Computed values

LAK on r2SCAN geometries run on low-density non-crystalline InGaZnO4 (mass density 4.75 g/cm³), In atom (bonded to 4 O at 2.01 to 2.12 Å), pristine structure from quench run 6 (remark: such values missed their lab check, which had only other elements; a learned potential made the glass; the sign means little, as η is near 1) finished: quadrupole coupling C_Q of ¹¹⁵In = 286 MHz